DFT results

formula	case	method	remark	c-axis optical effective mass of the undoped host at the same electron density in the rigid-band approximation [m_0]	m*_opt ⊥ c (undoped host, rigid bands, same n) [m_0]
anatase TiO2 (I41/amd) with Cl on 3.12% of the O sites (1.8×10²¹ cm⁻³)	periodic array of neutral dopants, at the undoped r2SCAN lattice, site symmetry m, no spin-orbit coupling	LAK on r2SCAN geometries	the same calculation in HSE06 missed its lab check	13.5	0.782
Ta-doped InGaZnO₄ (R3m, 11.1% of Ga sites substituted, 1.4×10²¹ cm⁻³)	host crystal with unmixed Ga and Zn layers at its undoped r2SCAN lattice constants, regularly spaced neutral dopants on sites with mirror symmetry only, without spin-orbit effects	LAK on r2SCAN geometries	the same calculation in HSE06 missed its lab check; another form is close in energy, and other methods may prefer it	0.957	0.535
AlN in the P63mc structure containing 6.7×10²⁰ oxygen impurities per cubic centimeter on 1.39% of the nitrogen lattice positions	neutral dopants in a periodic supercell, undoped r2SCAN lattice parameters, without SOC	TASK on r2SCAN geometries	the same calculation in HSE06 missed its lab check	0.437	0.461
ZnO (P63mc) with Hf on 6.25% of the Zn sites (2.6×10²¹ cm⁻³)	periodic array of neutral dopants, at the undoped r2SCAN lattice, site symmetry 3m, no spin-orbit coupling	r2SCAN meta-GGA	the same calculation in HSE06 missed its lab check; another form is close in energy, and other methods may prefer it	0.676	0.722
4H-SiC (P63mc) doped with 7.6×10²⁰ cm⁻³ Bi (1.56% of the C sublattice)	r2SCAN cell dimensions of the dopant-free crystal, periodic neutral dopants, h site 4-fold coordinated by Si, local point group 3m, spin-orbit effects excluded	r2SCAN meta-GGA	the same calculation in HSE06 missed its lab check; another form is close in energy, and other methods may prefer it	0.556	0.375